Computed values

InGaZnO4 (amorphous, low density, 5.24 g/cm³), O atom (bonded to 1 Ga and 3 Zn; 2.95 Å from the defect) at interstitial H (charge +1; as a hydroxyl; nearest metals Ga at 2.5 Å, Zn at 2.7 Å, In at 2.9 Å, Ga at 3.0 Å and In at 3.0 Å)
functional: HSE06 on r2SCAN geometries
remark: such values missed their lab check; a learned potential made the glass
¹⁷O quadrupolar coupling constant C_Q: -3.52 MHz